We ran r²SCAN+rVV10 on rev-vdW-DF2 geometries on an ordered monolayer of the phosphonic acid C8H19O3P (R-PO(OH)2 → RPO3H* + ½ H2, R = octyl) on bare WC(0001), ending in W (4.55 × 10¹⁴ molecules/cm², 1 per cell) (remark: not checked against measurements) and found that its reaction energy per molecule relative to the uncoated surface and gas-phase molecules (negative = favorable) is -3.60 eV and its substrate work function before coating is 5.15 eV.